Simulation summary

Task: estimate the r2SCAN result for tetragonal FeBi$_2$ (space group I4/mcm) (remark: metallic, and in good metals electrons carry most of the heat).
Answer: bulk-to-shear modulus ratio 3.50, longitudinal sound velocity 2.90 km/s, transverse sound velocity 1.32 km/s, mean sound speed 1.49 km/s, Debye temperature 154 K and minimal lattice thermal conductivity (k$_{min}$) 0.37 W/(m·K)

Task: estimate the r2SCAN result for cubic MoRh$_7$ (space group Fm$\bar{3}$m) (remark: metallic, and in good metals electrons carry most of the heat).
Answer: bulk-to-shear modulus ratio 1.74, longitudinal sound velocity 6.45 km/s, transverse sound velocity 3.68 km/s, mean sound speed 4.09 km/s, Debye temperature 506 K and minimal lattice thermal conductivity (k$_{min}$) 1.3 W/(m·K)

Task: estimate the r2SCAN result for Ti4Ta2Nb2W (space group P-1) (remark: metallic, and in good metals electrons carry most of the heat).
Answer: bulk-to-shear modulus ratio 3.30, longitudinal sound velocity 4.73 km/s, transverse sound velocity 2.20 km/s, mean sound speed 2.48 km/s, Debye temperature 285 K and minimal lattice thermal conductivity (k$_{min}$) 0.76 W/(m·K)

Task: estimate the r2SCAN result for tetragonal TaCu$_5$Zn$_4$ (space group P4/mmm) (remark: metallic, and in good metals electrons carry most of the heat).
Answer: bulk-to-shear modulus ratio 2.91, longitudinal sound velocity 4.67 km/s, transverse sound velocity 2.27 km/s, mean sound speed 2.55 km/s, Debye temperature 323 K and minimal lattice thermal conductivity (k$_{min}$) 0.93 W/(m·K)

Task: estimate the r2SCAN result for La3Zn2Ga9 (space group Immm) (remark: metallic, and in good metals electrons carry most of the heat).
Answer: bulk-to-shear modulus ratio 1.61, longitudinal sound velocity 4.39 km/s, transverse sound velocity 2.56 km/s, mean sound speed 2.84 km/s, Debye temperature 310 K and minimal lattice thermal conductivity (k$_{min}$) 0.71 W/(m·K)

Task: estimate the r2SCAN result for rhombohedral CaLa$_2$Pt$_9$ (space group R$\bar{3}$m) (remark: metallic, and in good metals electrons carry most of the heat).
Answer: bulk-to-shear modulus ratio 3.19, longitudinal sound velocity 3.96 km/s, transverse sound velocity 1.86 km/s, mean sound speed 2.10 km/s, Debye temperature 233 K and minimal lattice thermal conductivity (k$_{min}$) 0.60 W/(m·K)

When CdS (hexagonal, point group 6mm, P63mc) is measured, the longitudinal speed of sound is 4500 m/s, or 4.5 km/s (single crystal, extensional mode) and the transverse speed of sound is 1800 m/s, or 1.8 km/s (single crystal, shear mode). When CdS (wurtzite, P63mc) is measured, the Debye temperature is 219 K (0 K).
Task: estimate the r²SCAN+rVV10 result for hexagonal CdS (space group P6$_3$mc).
Answer: bulk-to-shear modulus ratio 3.92, longitudinal sound velocity 4.20 km/s, transverse sound velocity 1.83 km/s, mean sound speed 2.07 km/s, Debye temperature 210 K and minimal lattice thermal conductivity (k$_{min}$) 0.51 W/(m·K)

Q: What does r²SCAN+rVV10 give for orthorhombic BiSF (space group Pnma)?
A: The bulk-to-shear modulus ratio is 1.40, the longitudinal sound velocity is 3.60 km/s, the transverse sound velocity is 2.18 km/s, the mean sound speed is 2.41 km/s, the Debye temperature is 270 K and the minimal lattice thermal conductivity (k$_{min}$) is 0.63 W/(m·K).

Q: What does r2SCAN give for Sr2GaSi (space group P21/m) (remark: metallic, and in good metals electrons carry most of the heat)?
A: The bulk-to-shear modulus ratio is 1.34, the longitudinal sound velocity is 4.52 km/s, the transverse sound velocity is 2.76 km/s, the mean sound speed is 3.05 km/s, the Debye temperature is 294 K and the minimal lattice thermal conductivity (k$_{min}$) is 0.59 W/(m·K).

Q: What does r2SCAN give for monoclinic Ca$_5$Si$_2$N$_6$ (space group C2/m)?
A: The bulk-to-shear modulus ratio is 2.03, the longitudinal sound velocity is 7.50 km/s, the transverse sound velocity is 4.09 km/s, the mean sound speed is 4.56 km/s, the Debye temperature is 562 K and the minimal lattice thermal conductivity (k$_{min}$) is 1.5 W/(m·K).

Task: estimate the r2SCAN result for monoclinic Mg$_4$Pt$_2$In$_3$ (space group C2/m) (remark: metallic, and in good metals electrons carry most of the heat).
Answer: bulk-to-shear modulus ratio 2.10, longitudinal sound velocity 3.90 km/s, transverse sound velocity 2.10 km/s, mean sound speed 2.35 km/s, Debye temperature 257 K and minimal lattice thermal conductivity (k$_{min}$) 0.61 W/(m·K)

Q: What does r²SCAN+U+rVV10 give for tetragonal Ca$_2$FeO$_3$Br (space group P4/nmm)?
A: The bulk-to-shear modulus ratio is 1.49, the longitudinal sound velocity is 5.13 km/s, the transverse sound velocity is 3.05 km/s, the mean sound speed is 3.38 km/s, the Debye temperature is 405 K and the minimal lattice thermal conductivity (k$_{min}$) is 1.0 W/(m·K).

Q: What does r2SCAN give for orthorhombic Zr$_2$Ir$_3$Pt$_3$ (space group Pmmm) (remark: metallic, and in good metals electrons carry most of the heat)?
A: The bulk-to-shear modulus ratio is 1.83, the longitudinal sound velocity is 5.11 km/s, the transverse sound velocity is 2.88 km/s, the mean sound speed is 3.20 km/s, the Debye temperature is 380 K and the minimal lattice thermal conductivity (k$_{min}$) is 0.96 W/(m·K).

Task: estimate the r²SCAN+U result for triclinic CuFe$_2$(AsO$_4$)$_2$(OH)$_2$ (space group P$\bar{1}$).
Answer: bulk-to-shear modulus ratio 1.58, longitudinal sound velocity 5.48 km/s, transverse sound velocity 3.21 km/s, mean sound speed 3.56 km/s, Debye temperature 477 K and minimal lattice thermal conductivity (k$_{min}$) 1.3 W/(m·K)

Task: estimate the r2SCAN result for MgZrAu2Ga2 (space group P-6m2) (remark: metallic, and in good metals electrons carry most of the heat).
Answer: bulk-to-shear modulus ratio 2.63, longitudinal sound velocity 4.01 km/s, transverse sound velocity 2.01 km/s, mean sound speed 2.26 km/s, Debye temperature 256 K and minimal lattice thermal conductivity (k$_{min}$) 0.65 W/(m·K)

Task: estimate the r²SCAN+rVV10 result for cubic Mg$_3$HgTe$_4$ (space group P$\bar{4}$3m).
Answer: bulk-to-shear modulus ratio 3.04, longitudinal sound velocity 3.43 km/s, transverse sound velocity 1.64 km/s, mean sound speed 1.85 km/s, Debye temperature 170 K and minimal lattice thermal conductivity (k$_{min}$) 0.36 W/(m·K)

Task: estimate the r2SCAN result for cubic LaRuGa$_3$ (space group Pm$\bar{3}$m) (remark: metallic, and in good metals electrons carry most of the heat).
Answer: bulk-to-shear modulus ratio 1.90, longitudinal sound velocity 4.81 km/s, transverse sound velocity 2.68 km/s, mean sound speed 2.98 km/s, Debye temperature 333 K and minimal lattice thermal conductivity (k$_{min}$) 0.79 W/(m·K)

Task: estimate the r2SCAN result for monoclinic AgPdO$_2$ (space group P2/m).
Answer: bulk-to-shear modulus ratio 3.83, longitudinal sound velocity 4.84 km/s, transverse sound velocity 2.13 km/s, mean sound speed 2.41 km/s, Debye temperature 303 K and minimal lattice thermal conductivity (k$_{min}$) 0.91 W/(m·K)

Task: estimate the r²SCAN+rVV10 result for trigonal BaCa$_2$Te$_3$ (space group P$\bar{3}$m1).
Answer: bulk-to-shear modulus ratio 1.64, longitudinal sound velocity 3.84 km/s, transverse sound velocity 2.23 km/s, mean sound speed 2.47 km/s, Debye temperature 224 K and minimal lattice thermal conductivity (k$_{min}$) 0.43 W/(m·K)

Q: What does r2SCAN give for monoclinic SrAu$_2$(SO$_4$)$_4$ (space group C2/c)?
A: The bulk-to-shear modulus ratio is 1.90, the longitudinal sound velocity is 3.21 km/s, the transverse sound velocity is 1.78 km/s, the mean sound speed is 1.98 km/s, the Debye temperature is 234 K and the minimal lattice thermal conductivity (k$_{min}$) is 0.59 W/(m·K).

In the lab, In2Te3 (F-43m) shows a longitudinal speed of sound of 2.56 km/s. In the lab, In2Te3 (α, F-43m) shows a Debye temperature of 159 K (polycrystal, from elastic constants, sound velocities).
Task: estimate the r²SCAN+rVV10 result for monoclinic In$_2$Te$_3$ (space group Cc).
Answer: bulk-to-shear modulus ratio 1.79, longitudinal sound velocity 2.74 km/s, transverse sound velocity 1.55 km/s, mean sound speed 1.72 km/s, Debye temperature 155 K and minimal lattice thermal conductivity (k$_{min}$) 0.30 W/(m·K)

Q: What does r2SCAN give for tetragonal Ca$_2$FeIr$_4$Ge$_3$ (space group P$\bar{4}$m2) (remark: metallic, and in good metals electrons carry most of the heat)?
A: The bulk-to-shear modulus ratio is 2.73, the longitudinal sound velocity is 4.60 km/s, the transverse sound velocity is 2.28 km/s, the mean sound speed is 2.56 km/s, the Debye temperature is 293 K and the minimal lattice thermal conductivity (k$_{min}$) is 0.75 W/(m·K).

Q: What does r2SCAN give for cubic ScZrCo$_2$ (space group Fm$\bar{3}$m) (remark: metallic, and in good metals electrons carry most of the heat)?
A: The bulk-to-shear modulus ratio is 1.68, the longitudinal sound velocity is 5.76 km/s, the transverse sound velocity is 3.32 km/s, the mean sound speed is 3.69 km/s, the Debye temperature is 436 K and the minimal lattice thermal conductivity (k$_{min}$) is 1.1 W/(m·K).

Q: What does r²SCAN+rVV10 give for orthorhombic LaScSe$_3$ (space group Pnma)?
A: The bulk-to-shear modulus ratio is 1.90, the longitudinal sound velocity is 4.59 km/s, the transverse sound velocity is 2.56 km/s, the mean sound speed is 2.85 km/s, the Debye temperature is 292 K and the minimal lattice thermal conductivity (k$_{min}$) is 0.64 W/(m·K).

Task: estimate the r2SCAN result for rhombohedral Ba$_3$SrAl$_8$ (space group R3m) (remark: metallic, and in good metals electrons carry most of the heat).
Answer: bulk-to-shear modulus ratio 1.31, longitudinal sound velocity 4.83 km/s, transverse sound velocity 2.97 km/s, mean sound speed 3.28 km/s, Debye temperature 333 K and minimal lattice thermal conductivity (k$_{min}$) 0.70 W/(m·K)

Task: estimate the r2SCAN result for AgCu2VSe4 (space group P-42m).
Answer: bulk-to-shear modulus ratio 1.99, longitudinal sound velocity 3.23 km/s, transverse sound velocity 1.77 km/s, mean sound speed 1.97 km/s, Debye temperature 204 K and minimal lattice thermal conductivity (k$_{min}$) 0.45 W/(m·K)

Task: estimate the r2SCAN result for triclinic Ba$_2$Mg$_7$F$_{18}$ (space group P$\bar{1}$).
Answer: bulk-to-shear modulus ratio 1.88, longitudinal sound velocity 5.81 km/s, transverse sound velocity 3.24 km/s, mean sound speed 3.61 km/s, Debye temperature 467 K and minimal lattice thermal conductivity (k$_{min}$) 1.3 W/(m·K)

Q: What does r2SCAN give for monoclinic Ca$_2$HgO$_2$Br$_2$ (space group C2/m)?
A: The bulk-to-shear modulus ratio is 4.81, the longitudinal sound velocity is 3.38 km/s, the transverse sound velocity is 1.36 km/s, the mean sound speed is 1.54 km/s, the Debye temperature is 166 K and the minimal lattice thermal conductivity (k$_{min}$) is 0.44 W/(m·K).

Q: What does r2SCAN give for the Nd-Cu-Au compound NdCu4Au (space group F-43m) (remark: metallic, and in good metals electrons carry most of the heat)?
A: The bulk-to-shear modulus ratio is 3.37, the longitudinal sound velocity is 3.99 km/s, the transverse sound velocity is 1.84 km/s, the mean sound speed is 2.08 km/s, the Debye temperature is 249 K and the minimal lattice thermal conductivity (k$_{min}$) is 0.69 W/(m·K).

Task: estimate the r2SCAN result for orthorhombic LaSiAs$_3$ (space group Pna2$_1$).
Answer: bulk-to-shear modulus ratio 1.54, longitudinal sound velocity 4.47 km/s, transverse sound velocity 2.64 km/s, mean sound speed 2.93 km/s, Debye temperature 300 K and minimal lattice thermal conductivity (k$_{min}$) 0.65 W/(m·K)

Q: What does r2SCAN give for orthorhombic Sr$_2$CuF$_6$ (space group Cmce)?
A: The bulk-to-shear modulus ratio is 2.33, the longitudinal sound velocity is 5.13 km/s, the transverse sound velocity is 2.68 km/s, the mean sound speed is 3.00 km/s, the Debye temperature is 363 K and the minimal lattice thermal conductivity (k$_{min}$) is 0.96 W/(m·K).

Task: estimate the r2SCAN result for CuGePS (space group R3m).
Answer: bulk-to-shear modulus ratio 1.85, longitudinal sound velocity 5.81 km/s, transverse sound velocity 3.25 km/s, mean sound speed 3.62 km/s, Debye temperature 406 K and minimal lattice thermal conductivity (k$_{min}$) 0.97 W/(m·K)